Computed values

[PBEsol] cadmoselite (CdSe), (11-20) surface plane, 10.8 Å film: calculated Eg^dir = 1.367 eV; vs experiment: bulk CdSe (P63mc): band gap 1.74 eV (300 K)
[optB88-vdW] TiSSe (#156), Se-site Br (site 3 of 3), 1 in 12 (remark: doubtful: it includes the strain energy of another functional's geometry): substitutional energy = -0.74 eV
[PBE] InGaPAs(11-20) (#156), 6.2 Å film: valence band maximum below the vacuum level = 5.38 eV
[PBE] ScHf2Nb (Pmm2), Na substituting for Hf (next to 6 Hf, 2 Nb and 4 Sc), 6.25% Na: electronic density of states near the Fermi level (within about 0.4 eV) = 1.028 states/eV per atom